First-principles data

At the rev-vdW-DF2 level, N2 on Al/Co-terminated CoAl(110) with 5.5 preadsorbed Al(CH3) per nm² (0.91 nm² cell) shows a shortest N–Co bond length between adsorbate and surface of 1.77 Å and a length of the N–N bond in the adsorbed state of 1.13 Å.